Calculated properties

DFT (r2SCAN) gives Hf<sub>2</sub>NbSb<sub>2</sub> (space group P4/nmm) a volume of 21.8 Å³/atom. DFT (r2SCAN) gives MnHf29N40 (space group Cm) a volume of 13.1 Å³/atom. DFT (r2SCAN) predicts that BaTa2O3(PO4)2 (space group R32) has a volume of 13.8 Å³/atom. DFT (r2SCAN) gives Cu<sub>21</sub>Mn<sub>3</sub>Si<sub>3</sub>O<sub>12</sub>(PO<sub>4</sub>)<sub>5</sub> (space group P1) a volume of 11.5 Å³/atom. DFT (r2SCAN) predicts that W<sub>4</sub>ReSi<sub>10</sub> (space group Immm) has a volume of 13.3 Å³/atom. DFT (r2SCAN) predicts that NiPtGeSi (space group Pmn2<sub>1</sub>) has a volume of 14.3 Å³/atom. r2SCAN+rVV10 gives LiPbZnTaO6 (space group R3) a volume of 11.4 Å³/atom. DFT (r2SCAN) gives Gd<sub>4</sub>HfN<sub>5</sub> (space group R-3m) a volume of 14.4 Å³/atom. r2SCAN+rVV10 gives SnV<sub>2</sub>I<sub>6</sub> (space group P-31m) a volume of 34.8 Å³/atom. r2SCAN+rVV10 predicts that PbZn<sub>31</sub>Te<sub>32</sub> (space group P-4m2) has a volume of 28.6 Å³/atom. DFT (r2SCAN) gives B<sub>5</sub>C<sub>2</sub>N<sub>5</sub> (space group Cm) a volume of 9.3 Å³/atom. DFT (r2SCAN) predicts that Ac<sub>3</sub>BiSe<sub>3</sub> (space group R3c) has a volume of 31.9 Å³/atom. r2SCAN+rVV10 gives Ca2Ag4Sn3GeCl16 (space group P1) a volume of 26.6 Å³/atom. DFT (r2SCAN) predicts that Gd3GeO5N (space group Cmc21) has a volume of 14.0 Å³/atom. r2SCAN+rVV10 predicts that CaHgMo<sub>2</sub>O<sub>8</sub> (space group P2<sub>1</sub>/c) has a volume of 13.0 Å³/atom. DFT (r2SCAN) gives LiMg<sub>2</sub>V<sub>4</sub>B<sub>10</sub>F<sub>2</sub> (space group R-3m) (spin polarisation off) a volume of 8.6 Å³/atom.